r2SCAN+rVV10//rev-vdW-DF2 predicts that the reaction Rh(cod)(Cp)* → Rh(Cp)* + cod* on Rh(100) (cod: 1,5-cyclooctadiene) (remark: the same calculation in rev-vdW-DF2 missed its lab check; a much lower path may exist; DFT didn't follow the whole path) has a reaction barrier measured from the adsorbed reactant of 2.16 eV and an apparent activation energy relative to the gas-phase reactant of -0.24 eV.
r2SCAN on HSE06 geometries gives Si on Zr's site next to interstitial O in monoclinic ZrO2 [P21/c] (charge -1, spin 1/2, about C1 symmetry, nucleus: O with 3 Zr at 2.09 to 2.15 Å, 2.66 Å from the atom with the most spin) (remark: this charge is never the stable one) an oxygen-17 quadrupole coupling constant (QCC) of 0.96 MHz and a net spin within the atom's Voronoi cell of 0.015 electrons.
DFT-PBEsol gives diffusion of silver in bulk copper (remark: the same calculation in r2SCAN missed its lab check) an overall diffusion activation energy (migration plus any defect formation) of 1.92 eV.
DFT (r2SCAN) predicts that an O atom (neighbours Zn at 1.93 Å (which has 3 O), Zn at 1.93 Å (4 O), Zn at 1.99 Å (4 O), Zn at 2.17 Å (4 O); 3.57 Å from the defect) at an O vacancy holding one H (charge 0; as H on metal; the missing O was bonded to 1 In and 2 Zn; nearest metals Zn at 1.6 Å, In at 2.1 Å, Zn at 2.3 Å, In at 2.9 Å and Zn at 3.4 Å) in amorphous In-Zn oxide (In:Zn = 1:1) (remark: a learned potential made the glass; this form is never the stable one in HSE06) has an atomic s spin population ρ_s in the PAW sphere of 0.004 electrons and a p contribution to the atom's net spin in its projector augmented-wave (PAW) sphere of 0.075 electrons.
RPBE//rev-vdW-DF2 gives the reaction MoOCl3* + Si* → MoOCl2* + SiCl* on Mo(110) precovered with 10.7 Si per nm² (1.12 nm² cell) (remark: the surface itself rearranges; an adsorbed state may be short-lived) an activation barrier with respect to the separately adsorbed reactants of 0.00 eV.
RPBE//rev-vdW-DF2 gives adsorbed SiF on the Si/Ti-terminated (0001) surface of Ti5Si3 (slab cell with a surface area of 1.44 nm²) (remark: not checked against measurements; the program warned about an electronic state) an E_f/adsorbate (mean) at 0.7 per nm², gas references HF, SiH4 and H2 of -1.31 eV, an E_f/adsorbate (mean) at 4.2 per nm², gas references HF, SiH4 and H2 of -1.55 eV, an E_f/adsorbate (mean) at 5.6 per nm², gas references HF, SiH4 and H2 of -1.43 eV, an E_f/adsorbate (mean) at 6.3 per nm², gas references HF, SiH4 and H2 of -1.37 eV and an E_f/adsorbate (mean) at 8.3 per nm², gas references HF, SiH4 and H2 of -1.10 eV.
optB88-vdW//rev-vdW-DF2 predicts that bond scission in AlH(CH3)2* yielding Al(CH3)2* + H* on Al-terminated Al3Ta(110) after adsorption of an additional 17.2 Al atoms nm⁻² (slab cell with a surface area of 1.4 nm²) (remark: this method puts whole depositions too far uphill) has a reaction energy relative to isolated adsorbed species, without coadsorbate interactions of 0.16 eV.
PBEsol (partly with r2SCAN force constants) + T-matrix and Boltzmann transport gives a P dopant on a Te site in sphalerite ZnTe (1E20 defects/cc, defect charge -1, free-carrier scattering off) (remark: the same calculation in r2SCAN missed its lab check on dopants that give free carriers; the defect's scattering is probably a little low) a mean defect scattering rate of 0.5 THz phonons of 0.073 ns⁻¹, a mean defect scattering rate of 1 THz phonons of 1.7 ns⁻¹, a mean defect scattering rate of 1.5 THz phonons of 15 ns⁻¹ and a mean defect scattering rate of 2 THz phonons of 47 ns⁻¹.